Simulation summary

SrZn2AlSi [I4mm]
functional: DFT (LDA)
theoretical band gap: 0.00 eV